First-principles data

When SnS$_{2}$(110) in #122 (8.1 Å film) is calculated with sX-LDA, the calculated direct gap E$_{g}$,dir is 2.299 eV. Measurements on bulk SnS2 (CdI2 type (C6), P-3m1) find a smallest direct gap of 2.88 eV (direct transition, optical absorption).